Calculated properties

| Formula | System | Theory | Remark | Result |
|---|---|---|---|---|
| a-Si2N2O with mixed termination (1.7 NH2 + 3.4 OH + 3.4 NH per nm²) | reaction O-H* + GeH4 → O-GeH3* + H2, supercell area 1.18 nm², p_gas = 10 Pa | transition-state theory on HSE06-D3(BJ)//r²SCAN+rVV10 | r2SCAN+rVV10 missed its lab check on sticking probabilities; its edge-sharing tetrahedra may be unusually reactive; one patch of a glass that a learned potential made; the slab has a lower form | log10 of the net turnover frequency in s⁻¹ at 150 °C, neglecting competing reactions -14.8; log10 of the net turnover frequency in s⁻¹ at 250 °C, neglecting competing reactions -11.8; log10 of the net turnover frequency in s⁻¹ at 350 °C, neglecting competing reactions -9.7; log10 of the net turnover frequency in s⁻¹ at 450 °C, neglecting competing reactions -8.2 |
| interstitial nickel within the layer of free-standing single-layer 1T-PtSe2 | - | r²SCAN+rVV10 | - | most stable charge state for EF at midgap 0.00 e |
| thermal ALD of Ru on Ru(0001) from Ru(cymene)(tmm), then O2, then CH3OH | doses: 10 Pa for 2 s then 100 Pa for 10 s then 100 Pa for 10 s, with 5 s purges, cymene: p-cymene, tmm: trimethylenemethane | a mean-field microkinetic model on rev-vdW-DF2 (worse than guessing on published processes) | this model missed its lab check; the model has no sink for the precursor's carbon, so any that stays limits growth; no growth of Ru, with solid RuO2 favoured; that may be false, as this functional puts deposition too far uphill | net Ru growth per cycle at 100 °C 0.00 atoms/nm² |
| the reactant complex of the gas-phase ligand exchange WH2Cp2 + Al(CH3)2Cl → WHCp2Cl + AlH(CH3)2 | singlet | ωB97X-D3(BJ) | - | tungsten–hydrogen distance for the bond that the reaction cleaves 1.70 angstrom; Mayer bond order of the W–H bond broken in the reaction 0.73; aluminum–chlorine distance for the bond that the reaction cleaves 2.20 angstrom; Mayer bond order of the Al–Cl bond broken in the reaction 0.99; r_W–Cl (bond formed during the reaction) 4.19 angstrom; W–Cl Mayer BO (bond made in the reaction) 0.02 |
| Si | Zr interstitial defect, charge 0, spin 1, about C3v symmetry, nucleus: Zr with 10 Si at 2.48 to 2.83 Å, part of the defect and with the most spin | DD-PBE0 on HSE06 geometries | hardly checked against measurements for such a metal; the ground state is unsure; not fully relaxed; much of the isotropic part may be the PAW potential's error; the isotropic part is numerically unsure by about 3 MHz; the orbital term is left out, and may be large; the isotropic part lacks core polarization | ⁹¹Zr Fermi contact term A_iso 22.4 MHz |
| amorphous oxide of Ga and Zn in the atomic ratio 2:1 | O atom (bonded to 1 Ga and 2 Zn at 1.83 to 1.93 Å), quenched structure 2, no defects | r2SCAN | such values missed their lab check; a learned potential made the glass | oxygen-17 quadrupolar coupling C_Q 5.78 MHz; ηQ 0.36 |
| [Ge(HO2)2(OH)2(H2O)] dissolved in water | trigonal bipyramidal, singlet, ligand bound by 2 O, protonated at O ×2; ligand, in any protonation state: peroxide | B3LYP-D4/C-PCM with no outer waters | - | highest ν_harm 3790 1/cm |
| thermal-mode ALD of TaSi2, step 1 TaBr5, step 2 SiH2Cl2, on the Si-terminated TaSi2(10-12) growth surface | doses: 10 Pa for 2 s then 100 Pa for 10 s, with 5 s purges | a mean-field microkinetic model on rev-vdW-DF2 (worse than guessing on published processes) | this model missed its lab check; some by-products' volatility is assumed; etching; that may be false, as this functional puts deposition too far uphill; the amount may depend on the film's assumed reach | net Si growth per cycle at 400 °C -2.8 atoms/nm²; net Ta growth per cycle at 400 °C -1.4 atoms/nm² |
| HF-covered InP(110) (4.1 HF/nm², initially bare) | surface unit cell of 1.47 nm² | HSE06//r²SCAN+rVV10 | a rebuilt layer, which a real surface needn't reach; r2SCAN+rVV10 missed its lab check on level shifts | vacuum-referenced VBM of the slab's upper half -6.27 eV; LUMO level of the upper half of the slab relative to vacuum -4.00 eV |
| zinc-blende phase of AlN in which zinc substitutes for 2.08% of the cations and oxygen for 2.08% of the anions | 0 GPa, Al47ZnN47O quasirandom supercell, single configuration | r2SCAN | the same calculation in HSE06 missed its lab check | calculated band-gap energy (counting any defect levels) 3.57 eV |
| low-density a-InGaZnO4 model with ρ = 4.75 g·cm⁻³ | O atom (bonded to 3 In at 2.09 to 2.14 Å), quenched structure 8, no defects | r2SCAN | such values missed their lab check; a learned potential made the glass | oxygen-17 quadrupolar coupling C_Q 5.52 MHz; ηQ 0.49 |
| Ba2TiO4 member of the Ruddlesden-Popper homologous series | (001) film at 0% biaxial strain, space group Fmm2 | r²SCAN+rVV10 | not checked against measurements | ΔE_strain relative to the unstrained structure 0.0 meV per formula unit; in-plane stress (σxx + σyy)/2 (tensile positive) 0.0 GPa |